Q: What does r2SCAN give for a (10-10)-oriented trigonal Co3Si2 surface (space group P-3m1) (9.7 Å slab)?
A: The workfunction is 4.63 eV.